HSE06 predicts that Sn on Hf's site next to interstitial Cu in monoclinic HfO2 [P21/c] (charge 0, spin 1/2, about C1 symmetry, nucleus: Cu with 3 O at 1.97 to 2.03 Å, 1 Sn at 2.45 Å and 2 Hf at 2.75 Å, part of the defect, 2.45 Å from the atom with the most spin) (remark: transition-metal guests' couplings missed their lab check; this charge is never the stable one; much of the isotropic part may be the PAW potential's error; the orbital term is left out, and may be large) has a copper-63 isotropic hyperfine parameter of 241 MHz.